Q: What does r²SCAN give for Na4Zr2Si3O12 (R-3c)?
A: The effective mass of conduction electrons within the a–b plane is 0.57 m_e and the electron effective mass along c is 0.64 m_e.